SrPt4Ga2 (P42/mnm), (001) surface, 10.0 Å film by DFT-PBEsol -> calculated electronic band gap 0.00 eV
ZrTiMoPd (#216), neutral molybdenum vacancy (VMo), 32-atom supercell, referenced to the pure elements by LAK (remark: doubtful: it includes the strain energy of another functional's geometry) -> formation energy E_f 0.71 eV
(100) TlHfSe2Cl surface (#11), 8.2 Å thin film by r2SCAN+rVV10 -> specific surface energy 0.25 J/m^2
In3Al3P5As (P1), neutral As-on-In antisite (site 1 of 3), 24-atom cell by DFT-HSE06 -> calculated widest DOS gap near the Fermi level E_F 0.496 eV, calculated energy gap between occupied and unoccupied states 0.496 eV
(101) Rb2TeBr4I2 surface (#87), 6.4 Å thin film by DFT-PBEsol -> E_vac − E_CBM 3.97 eV
Ca2SF2, (11-20) film, around 10 Å in thickness, indices relative to the ordered structure's axes, outermost Ca exchanged for Sr by DFT-PBEsol -> ionization potential (IP) 4.05 eV
(001) IrCo4 surface (#139), 8.5 Å thin film by DFT (LDA) -> net spin moment 1.23 Bohr magnetons per atom
MgPtO3 (#161), zinc-on-magnesium substitution (ZnMg), 1 of 8 replaced by DFT-PBEsol (remark: doubtful) -> extinction coefficient at 589 nm 1.282
TiCu8 (I4/mmm), (100) surface, 7.7 Å film by EAM (force field) -> specific surface energy 1.69 J/m^2
AuIn4Sb (R-3m), (11-20) surface, 4.6 Å film by HSE12s (remark: doubtful: it includes the strain energy of another functional's geometry) -> specific surface energy 0.45 J/m^2
K2NaAg3C6N6 (#162), neutral nitrogen vacancy (VN), periodic cell with 36 atoms by DFT-r2SCAN -> net μ_spin per cell 3 Bohr magnetons
CuBiSe2 (#62) by DFT-HSE06 -> calculated widest DOS gap near the Fermi level E_F 1.179 eV, calculated energy gap between occupied and unoccupied states 1.179 eV
TiNi2Te3 (#11), niobium-on-titanium substitution (NbTi), 1 of 4 replaced by r2SCAN+rVV10 -> substitution energy E_sub 0.58 eV
LaIrPdAs2 (P4/nmm), Zr substituting for La, 1 in 8 by r2SCAN+SOC (remark: doubtful: it includes the strain energy of another functional's geometry) -> substitution energy E_sub 2.48 eV
FeAlGe (#131), copper-on-iron substitution (CuFe), 1 of 8 replaced by SOGGA -> density of electronic states g(E) within roughly 0.4 eV on either side of the Fermi level 0.600 states/eV per atom
(110) LaYAl2 surface (#123), 20.6 Å thin film by DFT-PBEsol -> density of electronic states g(E) within roughly 0.2 eV on either side of the Fermi level 0.523 states/eV per atom
BiNbO4 (#36) by DFT-HSE06 -> formation energy from the elements -2.12 eV atom⁻¹
Ti5MnIr6 (#10), tantalum-on-titanium substitution (TaTi) (next to 8 Ir and 4 Ti), 1 of 10 replaced by DFT-r2SCAN (remark: not the ground state) -> lattice constant a 4.529 Å, cell length b 5.874 Å, length of lattice vector c 6.797 Å, average distance from the impurity site to the 12 nearest atoms 2.799 Å, relative change in volume per atom 0.701 %
(001) YGeBi surface (#63), 6.2 Å thin film by DFT-r2SCAN -> mean nearest-neighbour distance 2.904 Å, film thickness t from the outermost nuclear positions 4.743 Å, separation of the closest pair of atoms 2.398 Å
Li2CaBr4 (C2/m) by DFT-r2SCAN -> electron effective mass m* 0.39 m_e
PbCd3S3Se (Cm), neutral Pb vacancy (next to 2 S and 2 Se), 32-atom cell, from the pure elements by DFT-r2SCAN (remark: doubtful: it includes the strain energy of another functional's geometry) -> formation energy E_f 1.65 eV
Fr2MgS2 (Ibam), Sb substituting for S, 1 in 12 by DFT-HSE06 -> substitution energy E_sub 3.06 eV
Co2Ni3Al2 (C2/m), (100) surface, 11.2 Å film by AM05 -> electron work function 4.08 eV
MgNi2In (#194) by optB86b-vdW -> density of electronic states g(E) within roughly 0.2 eV on either side of the Fermi level 0.600 states/eV per atom